Simulation summary

According to r2SCAN+rVV10, monoclinic Cu<sub>2</sub>CdIn<sub>2</sub>Se<sub>5</sub> in Cm, monoclinic has a mean phonon frequency (Cu) of 116 cm-1, a mean phonon frequency (Cd) of 99 cm-1, a mean phonon frequency (In) of 122 cm-1 and a mean phonon frequency (Se) of 154 cm-1.
At the r2SCAN+U level, KFe(HPO3)2 in P63mc (remark: without LO-TO splitting) shows a highest zone-center phonon frequency of 2561 cm-1.